Q: What does PBE give for 4H-ZnS (P63mc) (started as P63mc (form 2)) (remark: doubtful: it includes the strain energy of another functional's geometry)?
A: The formation energy is -0.81 eV per atom.
Experimentally, ZnS (zincblende, F-43m) has a formation enthalpy of -206 kJ/mol (298.15 K).

Task: estimate the PBEsol result for N3NbTa2 (P3m1).
Answer: formation energy -0.92 eV per atom